DFT-r2SCAN predicts that P substituting for Ru at the Σ5 (310)[001] symmetric tilt grain boundary in CsCl-type RuAl (substituting for Ru on the boundary plane, one solute atom per 0.84 nm²) (remark: not checked against measurements; the solute relaxes over 1 Å off that site) has a segregation energy relative to a substitutional site in bulk RuAl (negative = favorable segregation) of -0.86 eV.